The (11-20) surface of FeCoNi (P3m1, #156) (d_slab = 10.0 Å) was studied in DFT-PBE, where its mean distance to the nearest neighbour equals 2.386 Å, its distance between the film's outermost nuclei equals 8.065 Å and its shortest distance between two atoms equals 2.339 Å.

Within DFT-PBEsol, the (10-10) surface of α-scandium (d_slab = 11.4 Å) is found to have a mean distance to the nearest neighbour of 3.109 Å, a distance between the film's outermost nuclei of 9.322 Å and a shortest distance between two atoms of 3.056 Å.

A 2D sheet of TiPtSe3Te (Cm, #8) (4-layer stack) was studied in PBE+D3(BJ), where its mean distance to the nearest neighbour equals 2.512 Å, its height between the outermost atoms equals 21.68 Å and its mean spacing of the layers equals 6.084 Å.

The (111) surface of Cu (Fm-3m) (12.4 Å film) was studied in DFT-PBEsol, where its mean distance to the nearest neighbour equals 2.512 Å, its distance between the film's outermost nuclei equals 10.25 Å and its shortest distance between two atoms equals 2.510 Å.

The (001) surface of ZrSi2 (Fddd) (8.9 Å film) was studied in DFT-PBEsol, where its mean distance to the nearest neighbour equals 2.542 Å, its distance between the film's outermost nuclei equals 6.673 Å and its shortest distance between two atoms equals 2.473 Å.

A sheet of InGaSe2 (P63mc) (3 layers) was studied in PBE+D3(BJ), where its mean distance to the nearest neighbour equals 2.570 Å, its height between the outermost atoms equals 21.50 Å and its mean spacing of the layers equals 8.191 Å.

Within DFT-PBEsol, a (100) film of WIr (about 11 Å thick, with Ni for the outermost Ir) is found to have a mean distance to the nearest neighbour of 2.618 Å, a height between the outermost atoms of 8.618 Å and a distance from a replaced site to the nearest atom of the rest of the film of 2.572 Å.

The (110) surface of D03 Mn3Ga (d_slab = 4.0 Å) was studied in DFT-PBEsol (remark: not the ground state; doubtful), where its mean distance to the nearest neighbour equals 2.318 Å, its distance between the film's outermost nuclei equals 2.889 Å and its shortest distance between two atoms equals 2.243 Å.

The (11-20) surface of Pb3Sn2S4Se (R3m, #160) (d_slab = 8.5 Å) was studied in DFT-PBE, where its mean distance to the nearest neighbour equals 2.714 Å, its distance between the film's outermost nuclei equals 6.675 Å and its shortest distance between two atoms equals 2.626 Å.

Within DFT-PBEsol, the (110) surface of TiTaSi4 (F222, #22) (d_slab = 4.1 Å) is found to have a mean distance to the nearest neighbour of 2.501 Å, a distance between the film's outermost nuclei of 2.323 Å and a shortest distance between two atoms of 2.461 Å.

A sheet of 4H-NbSe2 (P-6m2) (1 layer) was studied in PBE+D3(BJ), where its mean distance to the nearest neighbour equals 2.599 Å, its height between the outermost atoms equals 3.367 Å and its lattice constant a equals 3.429 Å.

A (100) film of ThPd2Si2 (about 10 Å thick, with Fe for the outermost Pd) was studied in DFT-PBEsol, where its mean distance to the nearest neighbour equals 2.442 Å, its height between the outermost atoms equals 8.739 Å and its distance from a replaced site to the nearest atom of the rest of the film equals 2.211 Å.

The (110) surface of MnCoNi2 (Pmmm) (8.3 Å film) was studied in DFT-PBE, where its mean distance to the nearest neighbour equals 2.446 Å, its distance between the film's outermost nuclei equals 6.620 Å and its shortest distance between two atoms equals 2.417 Å.

The (100) surface of Nb3CN2 (C2/m) (9.4 Å film) was studied in DFT-PBEsol, where its mean distance to the nearest neighbour equals 2.101 Å, its distance between the film's outermost nuclei equals 7.921 Å and its shortest distance between two atoms equals 2.042 Å.

Within DFT-PBEsol, the (10-10) surface of α-ditantalum carbide (P-3m1, #164) (d_slab = 8.0 Å) is found to have a mean distance to the nearest neighbour of 2.136 Å, a distance between the film's outermost nuclei of 6.694 Å and a shortest distance between two atoms of 2.090 Å.

Within DFT-PBEsol, a (010) film of TiSi (about 8 Å thick, with Hf for the outermost Ti) is found to have a mean distance to the nearest neighbour of 2.628 Å, a height between the outermost atoms of 6.683 Å and a distance from a replaced site to the nearest atom of the rest of the film of 2.634 Å.